Calculated properties

a-InGaZnO$_{4}$ (low density, 4.75 g/cc), In atom (with a share of the trapped electrons; neighbours O at 2.14, 2.16, 2.45 and 2.48 Å; nearest metal In at 2.97 Å; 2.95 Å from the defect) at interstitial H (charge -1; as a hydroxyl; nearest metals Zn at 2.5 Å, In at 2.8 Å, Ga at 2.9 Å, In at 2.9 Å and Ga at 3.5 Å) by DFT (r2SCAN) (remark: a learned potential made the glass; it may ionize in a larger cell; metals trap two of the electrons, and in HSE06 such forms are almost never as stable as charge +1; includes a lasting rearrangement of the glass) -> additional s electron count in the atom's sphere compared with its defect-free value 0.17